Calculated properties

Task: estimate the r2SCAN meta-GGA result for ZnPt4Cd3 in I4/mmm.
Answer: lattice constant a 4.161 Å, lattice constant c 15.09 Å, density 15.04 g/cm³ and mean distance to the nearest neighbour 2.782 Å

Task: estimate the HSE06 hybrid DFT result for TaNi2Al in Fm-3m (+1% biaxial strain in the (001) plane, other dimensions held).
Answer: lowest optical phonon at the zone centre (negative if imaginary) 124.3 cm⁻¹

Task: estimate the HSE06 hybrid DFT result for NaCaCdBi in F-43m.
Answer: lattice constant a 7.725 Å, density 5.539 g/cm³ and mean distance to the nearest neighbour 3.345 Å

Q: What does DFT (PBEsol) give for AgZrMg in P63/mmc?
A: The theoretical band gap is 0.0 eV.

Task: estimate the r2SCAN meta-GGA result for CdPd2Pt2 in Immm.
Answer: lattice constant a 2.814 Å, lattice constant b 4.036 Å, lattice constant c 13.91 Å, density 15.04 g/cm³, mean distance to the nearest neighbour 2.740 Å and mean distance from Cd to its 12 nearest neighbours 2.831 Å

Q: What does r2SCAN meta-GGA give for In4GaP3As2 in Imm2?
A: The volume is 26 Å³ per atom.

Task: estimate the MACE-MPA-0 (machine-learned potential) result for TiWNb2Si4 in Pmm2 (remark: doubtful: it relaxed to a cell whose proportions differ from the given one's by over 8%).
Answer: volume 15 Å³ per atom

Task: estimate the DFT (PBEsol) result for InAl2Fe2Mn in I4/mmm.
Answer: magnetic moment 0.7 μB per atom

Task: estimate the r2SCAN meta-GGA result for Al7Ni in Fm-3m.
Answer: phonon-limited resistivity at 300 K 9 μΩ cm

Q: What does DFT (PBEsol) give for Cd2MgS3 in P-3m1 (+4.5% biaxial strain in the (0001) plane)?
A: The energy relative to the unstrained cell is 31.61 meV/atom and the mean in-plane stress, positive in tension is 5.643 GPa.

Q: What does rVV10 give for Zn2Ni2NbTi in P-3m1 (at 20 GPa)?
A: The volume is 13 Å³ per atom.

Q: What does HSE06 hybrid DFT give for ZnBaS2O8 in R-3?
A: The electron effective mass is 0.51 electron masses.